Within r²SCAN with semicore states, an In atom (bonded to 4 O at 2.02 to 2.08 Å) in a-InGaZnO4 (cooling rate 270 K/ps) (quenched structure 7, no defects) (remark: such values missed their lab check, which had only other elements; a learned potential made the glass) is found to have a ¹¹⁵In nuclear quadrupole coupling constant (C_Q) of 240 MHz.